4H-SiC, I_C center, polytype 4H, site C_h, q = +3, N_def = 1E20 cm^-3, carrier scattering excluded; PBEsol (partly with r2SCAN force constants) + T-matrix and Boltzmann transport (remark: the same calculation in r2SCAN missed its lab check on dopants that give free carriers; the defect's scattering is probably a little low; from a small supercell, whose images affect the defect strongly); mean phonon scattering rate at 2 THz due solely to defect-induced IFC changes 0.16 ns⁻¹; mean phonon scattering rate at 3 THz due solely to defect-induced IFC changes 0.87 ns⁻¹; mean phonon scattering rate at 4 THz due solely to defect-induced IFC changes 3.1 ns⁻¹; mean phonon scattering rate at 6 THz due solely to defect-induced IFC changes 70 ns⁻¹; mean phonon scattering rate at 8 THz due solely to defect-induced IFC changes 160 ns⁻¹; mean phonon scattering rate at 12 THz due solely to defect-induced IFC changes 96 ns⁻¹